Computed values

At the DFT-PBEsol level, a neutral Sn vacancy (4-fold site) in LaPdAgSn2 (P4/nmm) (30-atom cell) shows a mean density of states in a window of roughly ±0.4 eV centred on EF of 0.479 states/eV per atom. At the DFT-PBEsol level, the neutral Te self-interstitial in La8PtAs3Te4 (R-3m) (simulation box of 32 atoms) shows a mean density of states in a window of roughly ±0.4 eV centred on EF of 0.513 states/eV per atom. According to r²SCAN+D3(BJ)-ATM, Pt5Cu4 (P1) has a mean density of states in a window of roughly ±0.4 eV centred on EF of 0.764 states/eV per atom. According to DFT-r2SCAN, InGa3Al2N3AsP2 (P1) has a mean density of states in a window of roughly ±0.4 eV centred on EF of 0.091 states/eV per atom and a formation energy referenced to the R3 phases of Ga4Al2N3AsP2 and In4Al2N3AsP2 of 51.26 meV per atom.